Sn atom occupying an W site in amorphous W2N, site-averaged | DFT (r2SCAN) (remark: a learned potential made the glass) | Bader charge of Sn: 0.01 e | Bader volume of Sn: 17.4 Å³ | magnetic moment of Sn: 0.0 μB | distance from Sn to its nearest atom: 2.58 Å
gaseous Si(tBu)Cl3, name: (tert-butyl)trichlorosilane | r²SCAN-D4//ωB97X-D3(BJ) (remark: not checked against measurements) | vertical ionization energy: 9.93 eV | adiabatic ionization energy: 9.11 eV | anion vertical detachment energy: 2.32 eV
the reaction Ni(PF3)4(g) + 1/2 Si2Cl6(g) + 3/2 H2(g) → NiSi(s) + 4 PF3(g) + 3 HCl(g) | CCSD(T) with measured sublimation enthalpies and rev-vdW-DF2's formation energy of the solid | reaction enthalpy at 298 K: 2.87 eV
4-layer MoSe2 homostructure with AbA CaC AbA BaB interlayer registry, bottom-up stacking notation, uppercase anions | HSE06 on r²SCAN+rVV10 geometries (remark: not checked against measurements) | share of the conduction band minimum on layer 1 from the bottom: 13 % | share of the conduction band minimum on layer 2 from the bottom: 40 % | share of the conduction band minimum on layer 3 from the bottom: 34 % | share of the conduction band minimum on layer 4 from the bottom: 14 %
diamond cubic Si (space group Fd-3m), B on Si's site next to interstitial Fe, charge +1, spin 2, about Cs symmetry, nucleus: Si with 4 Si at 2.37 to 2.45 Å and 1 Fe at 2.49 Å, 2.49 Å from the atom with the most spin | DD-PBE0 on HSE06 geometries (remark: the isotropic part lacks core polarization) | isotropic ²⁹Si hyperfine coupling a: -3.97 MHz | axial ²⁹Si hyperfine coupling b (A∥ = a + 2b): -1.22 MHz
gaseous SiMe2(OtBu), name: (tert-butoxo)dimethylsilicon | ωB97M-V without VV10//ωB97X-D3(BJ) | dipole moment: 0.85 D
bulk InF3 (space group R-3c), etch reaction InF3(s) + CO(g) → InF3(CO)(g) | ωB97M-V//r²SCAN+rVV10 (remark: only r2SCAN+rVV10 has a lab check's verdict) | overall reaction energy per atom removed: 3.02 eV
SiCl2I2* → SiCl2I* + I* on the Si-terminated tetragonal MoSi2(112) surface | RPBE//rev-vdW-DF2 (remark: an adsorbate has partly split; the reactant is unbound in this method, so this means little) | activation barrier from the adsorbed reactant: 0.02 eV
otherwise bare Si(001)-(2×1), reaction SiH2* → SiH* + H* (decomposition of an adsorbed fragment; the group's H moves to a surface Si atom that is bonded to its site) bridging neighbouring atoms of two dimers in one row (Si and Ge), 2.36 nm² simulation cell | transition-state theory on RPBE//r²SCAN+rVV10 (remark: r2SCAN+rVV10 missed its lab check on barriers; a state with two lone dangling bonds may have a lower, spin-polarized form) | log10 of the rate constant of crossing the barrier in s⁻¹ (400 °C): 8.0 | log10 of the rate constant of crossing the barrier in s⁻¹ (600 °C): 9.2 | log10 of the rate constant of crossing the barrier in s⁻¹ (800 °C): 10.0 | log10 of the rate constant of crossing the barrier in s⁻¹ (1000 °C): 10.5
metallic rhodium (Rh) (space group Fm-3m), cleavage along a (111) plane doped with Ge at Rh sites, germanium sheet concentration 4.0/nm², equivalent to 1 in every 4 primitive planar cells, neutral supercell, split at an interlayer distance of 2.19 Å | DFT (r2SCAN) (remark: not checked against measurements) | relaxed work of separation (both faces together): 4.02 J/m²
amorphous mixed oxide of indium, gallium and zinc in the atomic proportions 2:1:1, O atom (bonded to 1 In, 1 Ga and 2 Zn at 1.84 to 2.33 Å), quenched structure 2, no defects | HSE06 on r²SCAN geometries (remark: such values missed their lab check; a learned potential made the glass; the sign means little, as η is near 1) | quadrupole coupling C_Q of ¹⁷O: -2.56 MHz
Pd2B (space group Pnnm) | DFT (r2SCAN) (remark: not checked against measurements) | share of the Fermi surface area (open sheets): 100 %
gaseous NbOF⁺, doublet, cation of: fluorooxoniobium | ωB97X-D3(BJ) | harmonic wavenumber (mode 1 of 3 in ascending order): 228 cm-1 | harmonic wavenumber (mode 2 of 3 in ascending order): 735 cm-1 | harmonic wavenumber (mode 3 of 3 in ascending order): 1139 cm-1
electron ionization of gaseous V(SiH3)Cl3 with neutral loss of VCl3 to leave SiH3⁺ and 2 free electrons | B2GP-PLYP-D3(BJ)//ωB97X-D3(BJ) (remark: not checked against measurements; spin-contaminated) | thermochemical threshold energy at 0 K: 9.34 eV
CHNH2(ads) → CNH2(ads) + H(ads) on TiN(100) with mixed N/Ti termination | rev-vdW-DF2 (remark: this method missed its lab check) | activation barrier from the adsorbed reactant: 1.33 eV
amorphous mixed oxide of indium, gallium and zinc in the atomic proportions 1:3:6, Zn atom (bonded to 4 O; 3.37 Å from the defect) at interstitial H (charge -1; as H on metal; nearest metals Ga at 1.6 Å, Zn at 1.9 Å, Zn at 2.6 Å, Ga at 2.7 Å and Ga at 3.1 Å) | LAK on r²SCAN geometries (remark: such values missed their lab check; a learned potential made the glass; usually not the lowest form at this charge) | quadrupole coupling C_Q of ⁶⁷Zn: 36.6 MHz
IrO adsorbed on the Ir (111) facet | rev-vdW-DF2 | shortest bond from adsorbate Ir to surface Ir: 2.47 Å | Ir-O bond length within the adsorbate: 1.71 Å
B-tantalum(V) oxide, ruthenium interstitial (Ru_i) | hybrid DFT (HSE06) (remark: a lower state may be missing; this method missed its lab check on levels) | emission width at 300 K (electron capture at charge +3): 0.63 eV
gas-phase dissociative ionization e⁻ + SiCl(OMe) → SiCl⁺ + OCH3 + 2 e⁻ | B2GP-PLYP-D3(BJ)//ωB97X-D3(BJ) (remark: not checked against measurements) | thermochemical threshold energy at 0 K: 12.08 eV
HfO2 with the monoclinic P21/c structure, Ba acceptors on 3.12% of the cation sublattice, O-site vacancies (1.56%) providing charge compensation, -2% biaxial strain relative to the polar phase's (001) plane, lowest-energy orientation for this phase, one Hf31BaO63 SQS cell | DFT-LDA (remark: not checked against measurements) | mean static permittivity (at fixed strain): 16.9 | static permittivity normal to the film (at fixed strain, with its long axis along the film's normal and its twofold axis in the film's plane): 14.8 | mean optical permittivity: 5.03 | lowest principal static permittivity (at fixed strain): 14.3 | middle principal static permittivity (at fixed strain): 17.9 | highest principal static permittivity (at fixed strain): 18.6
indium gallium zinc oxide (ZnInGaO4) (space group R3m), phosphorus dopant on a zinc site (P_Zn), ordered approximant, +3 charged defect, excl. free-carrier scattering, directional avg. | r²SCAN + T-matrix and Boltzmann transport (remark: this method missed its lab check on dopants that give free carriers; the defect's scattering is probably a little low; the real, disordered material conducts heat much less well) | threshold defect concentration (lowering the lattice thermal conductivity at 300 K by 10%): 1.5e+19 cm⁻³ | threshold defect concentration (lowering the lattice thermal conductivity at 300 K by 50%): 3e+20 cm⁻³
gaseous SbHMe2, name: hydridodimethylantimony | PBE0-D3(BJ)//ωB97X-D3(BJ) (remark: not checked against measurements) | vertical ionization energy: 8.68 eV | adiabatic ionization energy: 8.16 eV
beta-silicon nitride, oxygen dopant on a nitrogen site (O_N), at the N site with 3 Si neighbors (average distance 1.73 Å), spin moment 0 μB in the +1 charge state and 1 μB in the 0 charge state | DFT (r2SCAN) (remark: one charge is never the lowest (negative U); such values missed their lab check) | relaxation energy (charge +1, from the geometry of charge 0): 2.65 eV
(benzene)(1,3-cyclohexadiene)ruthenium adsorbed on bare W(110), 0.88 intact molecules per nm² | vdW-DF2 (remark: the same calculation in r2SCAN+rVV10 missed its lab check; partly dissociated, with a bond stretched by over 18%) | adsorption energy (negative if bound): -0.69 eV